| Crystal | Space group | System | Method | Remark | Result |
|---|---|---|---|---|---|
| monoclinic hafnium dioxide | P2₁/c, No. 14 | pair made of a C dopant on an O site and an O vacancy defect, at O sites with 4 Hf neighbors (average 2.20 Å) and 3 Hf neighbors (average 2.08 Å), spin moment 0 μB in the 0 charge state and 1 μB in the -1 charge state | r²SCAN | such barriers missed their lab check, and real ones can be far lower | classical activation energy for electron capture at charge 0, from the CC diagram 0.00 eV; electron capture barrier from Marcus theory (initial charge state 0) 0.00 eV |
| beta-gallia | C2/m, No. 12 | pair made of a Ti dopant on a Ga site and an O vacancy defect, Ga site with 6 O neighbours at a mean 2.00 Å and O site with 3 Ga neighbours at a mean 1.87 Å, magnetic moment 0 μ_B at q = +1 and 1 μ_B at q = 0 | HSE | the pair isn't bound at some charges; such barriers missed their lab check, and real ones can be far lower | classical activation energy for electron capture at charge +1, from the CC diagram 0.01 eV; electron capture barrier from Marcus theory (initial charge state +1) 0.01 eV |